{"compound": "amorphous InGaZnO_x (In/Ga/Zn molar ratio 3/1/2)", "system": "O atom (bonded to 2 In and 2 Zn; 3.04 Å from the defect) at an O vacancy holding two H (charge +2; as one H on metal and a hydroxyl; the missing O was bonded to 1 In, 1 Ga and 2 Zn; nearest metals Zn at 1.7 Å, Ga at 2.0 Å, Zn at 2.1 Å, In at 3.0 Å and Ga at 3.4 Å)", "method": "HSE06 on r2SCAN geometries", "remark": "such values missed their lab check; a learned potential made the glass; includes a lasting rearrangement of the glass", "¹⁷O NMR quadrupolar coupling parameter C_Q [MHz]": -1.44}
{"compound": "monoclinic HfO2", "system": "Mg_{Hf}-Si_{Hf} pair, charge -2, C1 symmetry, local vibrational mode: the 2nd highest of 2, mainly a stretch of O-Si", "method": "r2SCAN", "remark": "its lab check passed, but had no case like this; may lie within the host's longitudinal optical band", "harmonic frequency [cm⁻¹]": 866, "harmonic frequency with the defect's ²⁸Si replaced by ³⁰Si [cm⁻¹]": 861, "harmonic LVM frequency with one ¹⁶O located 1.65 Å from the defect Si replaced by ¹⁸O [cm⁻¹]": 840}
{"compound": "the reaction CH2C(O)CH2O* → CH2C(CH2)O* + O* on Cu(111)", "method": "r2SCAN+rVV10//rev-vdW-DF2", "remark": "not checked against measurements", "energy change of the surface reaction, each species adsorbed on its own [eV]": 0.13}
{"compound": "gaseous GeOI2", "system": "name: diiodooxogermanium", "method": "CCSD(T)//ωB97X-D3(BJ)", "remark": "not checked against measurements", "adiabatic ionisation potential (AIP) [eV]": 9.66, "electron affinity E(optimized neutral) − E(optimized anion) [eV]": 2.63}
{"compound": "a-SiO2 slab with 4.1 surface OH per nm²", "system": "reaction O-H* + Ru(tmm)(CO)3 → O-Ru(CO)3(tmm·H)* (Ru(tmm)(CO)3 = tricarbonyl(trimethylenemethane)ruthenium) at a full inhibitor layer of CF3COOH (bound by CF3COOH + OH* → C2O2F3* + H2O; 3.4 per nm²), 1.45 nm² supercell", "method": "rev-vdW-DF2//r2SCAN+rVV10", "remark": "not checked against measurements; one patch of a glass that a learned potential made; the slab has a lower form", "reaction energy from the separated reactants to the adsorbed products [eV]": 1.16}
{"compound": "IrSn2", "space_group": "Fm-3m, no. 225", "system": "r2SCAN lattice parameters and atomic positions", "method": "HSE06", "ρ₀λ product (constant mean free path approximation) [×10⁻¹⁶ Ω m²]": 12.2}
{"compound": "nitrogen diffusion from below toward the Rh(111) surface", "system": "nitrogen at 1.8 atoms/nm², resurfacing from the most favorable site at most 2.15 Å deep to the most favorable surface site", "method": "BEEF-vdW on rescaled rev-vdW-DF2 geometries", "overall activation energy (no ZPE) [eV]": 0.08}
{"compound": "restructured, hydroxylated h-La2O3(0001) surface bearing OH, after uptake of 1.7 HCl molecules per nm²", "system": "1.20 nm² surface cell", "method": "r2SCAN+rVV10", "remark": "a rebuilt layer, which a real surface needn't reach; from a provisional projection", "pre-modification mean ICOHP of the back bonds to O that survive, at surface La that becomes bonded to 1 added Cl [eV]": -3.19, "avg. ICOHP (La–O back bonds, intact), after modification, surface La bound to 1 added Cl [eV]": -3.15}
{"compound": "individual H atom on the (110) surface of Mo", "method": "r2SCAN+rVV10", "shortest distance to an Mo atom at the transition state of the lowest-barrier hop [Å]": 1.89, "Δz from the clean surface's topmost atom, at the saddle point of the hop with the lowest activation energy [Å]": 1.37, "q_Bader(TS), lowest-barrier hop [e]": -0.47, "absolute Hirshfeld spin moment of the adatom at the saddle point of the easiest hop [μB]": 0.00}
{"compound": "low-density amorphous InGaZnO4 (5.24 g/cm³)", "system": "In atom (neighbours O at 2.04, 2.09, 2.16, 2.21, 2.38 and 2.43 Å; nearest metal Ga at 3.07 Å), melt-quench model no. 7, without defects", "method": "r2SCAN", "remark": "not checked against measurements; a learned potential made the glass", "initial-state ΔBE(In 1s) vs. the In mean in the defect-free film [eV]": -0.15}
{"compound": "unsupported 8-cation-layer (101) slab cleaved from ferroelectric o-Hf0.5Zr0.5O2 (Pca21)", "system": "polar axis c, Hf and Zr in alternate planes, with 1 × (O replaced by N on the positive face and H⁺ added on the negative face) per 37 Å² cell", "method": "r2SCAN on r2SCAN+rVV10 geometries", "remark": "not checked against measurements; sensitive to the arrangement of H", "vacuum level of the positively polarized surface relative to the negatively polarized surface [eV]": 0.37}
{"compound": "HfO2 (polar orthorhombic Pca2₁) doped with Al on 6.25% of the cation sublattice and charge-balanced by vacancies on 1.56% of O sites", "system": "(111) film, +1% biaxial strain, Hf30Al2O63 SQS cell, single domain, axis 1 = long axis, axis 3 ∥ P (fluorite reference)", "method": "r2SCAN+rVV10", "remark": "not checked against measurements", "substrate-clamped piezoelectric constant d33,f in the out-of-plane direction [pm/V]": -1.97}
{"compound": "Si(nPr)(OMe)3 adsorbed on Si(100)-(2×1), with one H on each dimer atom", "system": "molecular adsorption, coverage 0.42 nm⁻²", "method": "r2SCAN+rVV10", "remark": "not checked against measurements", "adsorption energy, negative when adsorption is favourable [eV]": -0.47}
{"compound": "pair of neutral Sb and Hf atoms in vacuum", "system": "spin-polarized (unrestricted), lowest state found", "method": "scalar-relativistic Hartree-Fock", "remark": "unlike r2SCAN's", "net number of unpaired electrons at 0.4 Å": 3, "net number of unpaired electrons at 1.5 Å": 3}
{"compound": "NH3/AlN(0001) with OH and H2O on the top-layer Al atoms in a 3:1 ratio", "system": "molecular adsorption, coverage 1.00 nm⁻²", "method": "HSE06-D3//r2SCAN+rVV10", "remark": "not checked against measurements; the slab has an unscreened polarization field; the surface is metastable, as it has a lower form; at best metastable, as a reacted form is lower in r2SCAN+rVV10", "adsorption energy, negative when adsorption is favourable [eV]": -0.48}
{"compound": "a-Al2O3 slab with 7.2 surface OH per nm²", "system": "full inhibitor layer of tris(dimethylamino)(methyl)silane (bound by SiMe(NMe2)3 + H* → SiC5H15N2* + C2H7N), supercell area 1.11 nm², surface density 1.8 molecules per nm²", "method": "r2SCAN+rVV10", "remark": "one patch of a glass that a learned potential made; the full layer is bonded otherwise than a lone molecule; the slab has a lower form", "⟨d(Si–O)⟩ for bonds to the surface [Å]": 1.61, "mean Bader (QTAIM) charge of a molecule's largest adsorbed fragment [e]": 0.86, "shift in the slab cell's dipole moment on inhibitor coverage, relative to the uninhibited surface (positive end towards vacuum counted as positive) [e Å]": 0.23}
{"compound": "dissociation step *Al(CH2CHCH2)(C2H5) → *Al(CH2CHCH2) + *C2H5 on the (110) facet of NiAl terminated by both Al and Ni", "method": "r2SCAN+rVV10//rev-vdW-DF2", "remark": "the same calculation in rev-vdW-DF2 missed its lab check", "energy barrier for the surface reaction from the adsorbed initial state [eV]": 0.91}
{"compound": "2H-WS2", "system": "N_{S}-H_{i} pair, 2H polytype, at the measured lattice, charge 0, atom: W with 1 N at 2.10 Å and 5 S at 2.40 to 2.41 Å, 2.1 Å from the defect", "method": "r2SCAN ΔSCF", "remark": "such values missed their lab check, which had only other elements", "W 4f XPS chemical shift relative to the defect-free host [eV]": 0.06, "initial-state term of ΔEB(W 4f) (defective minus perfect crystal) [eV]": 0.05, "screening contribution to the W 4f binding-energy shift with respect to the pristine crystal [eV]": 0.01}
{"compound": "amorphous ternary oxide containing gallium and zinc in a mole ratio of 1 to 2", "system": "O atom (bonded to 2 Ga and 2 Zn; 3.14 Å from the defect) at an O vacancy (charge 0; the missing O was bonded to 2 Ga and 1 Zn; nearest metals Ga at 1.5 Å, Ga at 1.6 Å, Zn at 2.0 Å, Zn at 2.7 Å and Zn at 3.6 Å)", "method": "LAK on r2SCAN geometries", "remark": "such values missed their lab check; a learned potential made the glass; the sign means little, as η is near 1", "¹⁷O NMR quadrupolar coupling parameter C_Q [MHz]": -1.41}
{"compound": "the gas-phase reaction Pt(C5Me5)Me3 → PtMe3 + C5Me5", "method": "ωB97M-V//PBE0-D3(BJ)", "remark": "not checked against measurements", "bond dissociation enthalpy, ΔH_298 [kJ/mol]": 314.5, "Gibbs free energy change of the reaction at 298 K and 1 bar [kJ/mol]": 247, "Gibbs free energy change of the reaction at 500 K and 1 bar [kJ/mol]": 200, "Gibbs free energy change of the reaction at 700 K and 1 bar [kJ/mol]": 155}
{"compound": "pair of neutral Li and Lu atoms in vacuum", "system": "lowest state found, referenced to the free atoms", "method": "scalar-relativistic CCSD(T)", "remark": "not checked against measurements", "energy relative to the separated atoms at R = 0.9 Å [eV]": 49.79, "energy relative to the separated atoms at R = 1 Å [eV]": 32.81, "energy relative to the separated atoms at R = 1.1 Å [eV]": 21.79, "energy relative to the separated atoms at R = 1.2 Å [eV]": 14.63, "energy relative to the separated atoms at R = 1.3 Å [eV]": 9.973, "energy relative to the separated atoms at R = 1.4 Å [eV]": 6.926}
{"compound": "Mo/N-terminated β-Mo2N(001) with an adsorbed layer of CN", "system": "surface cell area 1.08 nm²", "method": "r2SCAN+rVV10//rev-vdW-DF2", "remark": "not checked against measurements", "mean energy of formation per adspecies at a surface density of 0.9 nm⁻², relative to CH4(g), NH3(g) and H2(g) [eV]": 1.30, "mean energy of formation per adspecies at a surface density of 1.9 nm⁻², relative to CH4(g), NH3(g) and H2(g) [eV]": 1.34, "mean energy of formation per adspecies at a surface density of 3.7 nm⁻², relative to CH4(g), NH3(g) and H2(g) [eV]": 1.40, "mean energy of formation per adspecies at a surface density of 5.6 nm⁻², relative to CH4(g), NH3(g) and H2(g) [eV]": 1.65, "mean energy of formation per adspecies at a surface density of 7.4 nm⁻², relative to CH4(g), NH3(g) and H2(g) [eV]": 2.04, "mean energy of formation per adspecies at a surface density of 8.3 nm⁻², relative to CH4(g), NH3(g) and H2(g) [eV]": 2.22}
{"compound": "reaction CH2C(C)CH2* → CH2C(C)CH* + H* on Al-terminated RuAl(100) precovered with 1.9 tmm per nm²", "system": "1.07 nm² cell, tmm: trimethylenemethane", "method": "optB88-vdW//rev-vdW-DF2", "remark": "the same calculation in rev-vdW-DF2 missed its lab check on clean surfaces' barriers", "energy barrier for the surface reaction from the adsorbed initial state [eV]": 1.88, "activation energy of the reverse reaction from the separately adsorbed products [eV]": 0.53, "TS energy shift, covered minus clean surface, gas-referenced [eV]": 0.00}
{"compound": "zinc-blende GeSi", "system": "Na_{Si}", "method": "r2SCAN", "remark": "this charge state isn't settled", "Bader charge of the Na atom in charge state +1 [e]": 0.79}
{"compound": "bilayer of H-MoSTe (Te-Mo-S from the bottom) on WSe2 with its upper layer shifted 5/6 of the cell's long diagonal from AbA AbA stacking", "system": "sites lettered from the bottom, anions in capitals, strained to a common lattice, AbA BcB is at 1/3", "method": "r2SCAN+rVV10", "remark": "not checked against measurements", "energy difference ΔE with respect to the AbA BcB stacking order [meV per unit cell]": 36.88, "vertical distance between the nearest atomic planes of adjacent layers [Å]": 3.815, "out-of-plane potential difference (top minus bottom, in vacuum) [mV]": -1456.4}
{"compound": "a-In2O3:H_i", "system": "180-atom supercell, sample 6", "method": "r2SCAN + transition-state theory", "remark": "a learned potential made the glass; the activation energy is too high, to judge by measurements", "log₁₀(D / cm² s⁻¹) in charge state +1 at 100 °C": -20.1, "log₁₀(D / cm² s⁻¹) in charge state +1 at 200 °C": -16.1, "log₁₀(D / cm² s⁻¹) in charge state +1 at 300 °C": -13.6, "log₁₀(D / cm² s⁻¹) in charge state +1 at 400 °C": -11.8}
{"compound": "TiN", "space_group": "Fm-3m, no. 225", "system": "triangular-microfaceted close-packed step (B step) between N-terminated (111) terraces, unreconstructed single-layer step, vicinal (553) surface, terrace width 11.2 Å, second most stable edge termination in PBEsol at mid-range chemical potentials, lowest-coordinated atom N (CN 2), 0.33 excess N atoms per period relative to bulk and terraces", "method": "r2SCAN+rVV10 on rescaled PBEsol geometries", "remark": "run without spin, though a magnetic state lies lower; such dipoles came out smaller than the few measured ones", "step dipole moment per repeat unit (positive when it reduces the work function) [D]": -0.152}
{"compound": "CH3CCHC(CH2)O on Al-terminated θ-CuAl2(001)", "method": "RPBE//rev-vdW-DF2", "remark": "the same calculation in rev-vdW-DF2 missed its lab check", "reaction energy to form it from the gases CH4, H2O and H2 [eV]": 5.37}
{"compound": "oxygen vacancy near the a-HfO2/a-InGaZnO4 interface", "system": "a-HfO2 side, 0.0 Å from interface 1, local coordination 2 Hf + 1 In + 1 Zn", "method": "r2SCAN", "remark": "one site in one model; shallow levels aren't counted; includes a wider rearrangement of the stack; a lower structure may be missing", "charge state stable throughout the band gap of amorphous InGaZnO4 [e]": 2}
{"compound": "2H-MoS2", "space_group": "P63/mmc", "system": "Sc on Mo's site", "method": "r2SCAN+rVV10", "Bader charge of the Sc atom in charge state 0 [e]": 1.67, "Bader charge of the Sc atom in charge state -1 [e]": 1.65, "Bader charge of the Sc atom in charge state -2 [e]": 1.64, "Bader charge of the Sc atom in charge state -3 [e]": 1.62}
{"compound": "amorphous silicon oxyfluoride (SiOF) whose F atomic fraction is 7% (represented by Si36F8O68)", "system": "one H2O molecule, energetically preferred site in one glass model, centered 3.23 Å from the nearest atom of the unperturbed network, closest approach H–F at 2.33 Å", "method": "r2SCAN on r2SCAN+rVV10 geometries", "remark": "not checked against measurements; the glass is a bond-switching model", "solution energy (relative to the free gas, negative if bound) [eV]": -0.40}
{"compound": "substitutional Sb at the Ni site 0.3 Å below the Ni/Si-terminated NiSi(111) surface", "system": "Sb relaxes to an off-site position, axes chosen so that b < a < c", "method": "RPBE on rescaled rev-vdW-DF2 geometries", "remark": "the same calculation in rev-vdW-DF2 missed its lab check on pure metals", "substitution energy ΔE_sub (Sb source: SbH3 gas minus 3/2 H2, Ni sink: bulk ferromagnetic Ni) [eV]": -0.53}